Computed values

orthorhombic ordered Si0.5Ge0.5 (space group Pmma, orthorhombic), at a pressure of 6 GPa
functional: PBEsol
cell volume per atom: 20 A^3/atom

orthorhombic MoTaTi (space group Imma, orthorhombic)
functional: EAM (force field)
remark: without LO-TO splitting
highest phonon wavenumber at q = 0 (without LO–TO splitting): 442 1/cm

trigonal GeSi3C3Sn (space group P3m1, trigonal)
functional: PET-OMat-S (machine-learned potential)
remark: without LO-TO splitting
highest phonon wavenumber at q = 0 (without LO–TO splitting): 796 1/cm

In3Ga2AlAs6 (space group P3m1)
functional: PBE
cell volume per atom: 27 A^3/atom

Mg2HfGeO6 (space group R3), +2.25% biaxial strain in the (0001) plane, other dimensions held
functional: PET-OMat-S+D3(BJ) (machine-learned potential)
E_strain: 14.33 meV per atom
mean in-plane normal stress in the tension-positive convention: 9.160 GPa

trigonal PtIrCs4F12 (space group P-3m1, trigonal)
functional: PBE
net magnetic moment μ: 0.1 μ_B/atom

cubic NiPd (space group Fd-3m, cubic)
functional: LDA
D(E) averaged from about 0.4 eV below to about 0.4 eV above EF: 1.525 states/eV per atom
spin polarization near the Fermi level: -56.52 %
largest local spin magnetic moment μ_spin: 0.807 μ_B

orthorhombic TaPb2YO6 (space group Amm2, orthorhombic), +4.5% uniaxial strain parallel to [010]
functional: r²SCAN+rVV10
hole conductivity effective mass (directional harmonic mean): 0.712 m₀
E_strain: 12.16 meV per atom
σ (uniaxial, tension positive): 5.461 GPa